Simulation summary

Q: What does PBEsol give for IrRh2Ni2Al5 (space group #160)?
A: The ΔEf is -0.87 eV per atom.

Task: estimate the PET-OMat-S (machine-learned potential) result for Pt4Pd4Zn (space group #139).
Answer: ΔEf -0.17 eV per atom